First-principles data

## Co3PdNi4 (C2/m), at 10 GPa
EAM (force field) results
atomic volume: 11 Å³ per atom